Calculations on tetragonal hafnium niobium nitride HfNb₂N [#129] with r²SCAN-L (remark: doubtful: the average over energy may be far from the value at the Fermi level itself, and can even change the other way) yield a density of states within about 0.2 eV of the Fermi energy of 0.877 states/eV per atom.
With GGA-PBEsol, we obtain for trigonal Co-Au-Sn-In compound CoAu₂SnIn [#156] (NM calculation) a density of states within about 0.4 eV of the Fermi energy of 0.769 states/eV per atom and an energy difference ΔE relative to the calculation started from ferromagnetic (FM) order of 9.94 meV per Co atom.
Calculations on tetragonal MnBr₂ (manganese(II) bromide) [#125] with optB88-vdW yield a largest on-site spin moment of 4.367 μ_B. In the lab, MnBr2 (CdI2 type, P-3m1) shows an ordered moment of 5 μB (for Mn).
Calculations on RaSb2O6 [P-31m] with LAK yield a theoretical electronic band gap of 3.58 eV.
Calculations on trigonal Mo₂VSe₄Te₂ [#156] with rev-vdW-DF2 yield a unit-cell edge length a of 3.369 angstrom, a lattice constant c of 20.62 angstrom, a ρ of 6.665 g/cm^3 and a mean NN distance of 2.592 angstrom.
Calculations on rhombohedral ordered ScAs₀.₅Sb₀.₅ [#166] with GGA-PBEsol yield a longitudinal wave velocity of the polycrystalline aggregate of 5.103 km/s, a polycrystalline transverse sound velocity of 2.860 km/s and an elastic Debye temperature θD of 337.8 K.
Calculations on rhombohedral silver samarium sulfide AgSmS₂ [#166] with PBEsol+SOC yield a magnetization M of 1.24 μ_B/atom.
Calculations on monoclinic Sr-Ir-Cd compound Sr₂IrCd₂ [#12] with HSE yield a theoretical electronic band gap of 0.00 eV.
Calculations on tetragonal PdIn₂Br₄Cl₂ [#139] (-1% [001] uniaxial strain) with GGA-PBEsol yield a strain energy Es of 0.139 meV atom⁻¹ and a longitudinal stress in uniaxial tension (+) or compression (−) of -0.124 GPa.
With PET-OMat-S (machine-learned potential), we obtain for MnMoP2 [P63/mmc] a compression modulus of 168 GPa.
Calculations on orthorhombic Ag-In compound AgIn₅ [#65] ((100)-plane biaxial strain: -0.8%) with vdW-DF-cx yield a theoretical electronic band gap of 0.00 eV.
With GGA-PBEsol, we obtain for rhombohedral titanium aluminum carbide Ti₂AlC [#160] (in the Ti₂GaC lattice) a density of states within about 0.2 eV of the Fermi energy of 0.330 states/eV per atom and an average Fermi velocity of 4.271 10⁵ m/s.